We ran r²SCAN+rVV10 on Cs2ZrTe3 in #63 and found that its formation energy per atom is -1.27 eV per atom.
We ran r²SCAN+rVV10 on MgBi2 in #12 and found that its product of resistivity and electron mean free path along the least favourable axis is 22.2 ×10⁻¹⁶ Ω m².
When HfTi2AuN in P4/mmm is calculated with r²SCAN, the magnitude of the Ti quadrupole coupling constant is 45.8 MHz, the highest pure quadrupole resonance frequency of titanium is 9.81 MHz, the principal EFG component V_zz at the N site is 0.67 ×10²¹ V/m², the asymmetry parameter of the electric field gradient at N is 0.00, the magnitude of the N quadrupole coupling constant is 0.334 MHz and the highest pure quadrupole resonance frequency of nitrogen is 0.250 MHz.
When Ti2Rh3Pd3 in #47 is calculated with r²SCAN, the interband ε_2 at 3 eV is 25 and the interband ε_2 at 5 eV is 6.1.
When BaCdSb2 in #139 is calculated with r²SCAN+rVV10, the average QTAIM atomic volume of Ba is 28.4 Å^3, the average QTAIM atomic volume of Cd is 22.1 Å^3 and the average QTAIM atomic volume of Sb is 38.3 Å^3.
When Sc3NiPd2Ga3 in P-62m is calculated with r²SCAN, the product of resistivity and electron mean free path along the least favourable axis is 18.0 ×10⁻¹⁶ Ω m².
When Cs3RuCl6 in #12 is calculated with r²SCAN+rVV10, the formation energy per atom is -1.75 eV per atom.
We ran r²SCAN on Y2Pt4Ga3Si in #115 and found that its Y 4d electron count per atom (filled states) is 2.0, its occupied Y 4d band center relative to the Fermi level is -2.80 eV, its Pt 5d electron count per atom (filled states) is 8.9, its occupied Pt 5d band center relative to the Fermi level is -4.04 eV, its Ga 4s electron count per atom (filled states) is 1.2 and its occupied Ga 4s band center relative to the Fermi level is -7.31 eV.